Computed values

According to HSE06, an As substitutional on Ga in β-Ga₂O₃ (octahedral Ga site, +2 charge state) has an As self-force constant along the softest principal axis of 30.4 eV/Å², an As self-force constant in the principal direction of intermediate stiffness of 34.3 eV/Å² and an on-site force constant of As along the stiffest direction of 36.8 eV/Å².
At the r²SCAN level, As on N's site in wurtzite AlN [P63mc] (neutral) shows an As self-force constant along the softest principal axis of 22.4 eV/Å², an As self-force constant in the principal direction of intermediate stiffness of 23.5 eV/Å² and an on-site force constant of As along the stiffest direction of 23.5 eV/Å².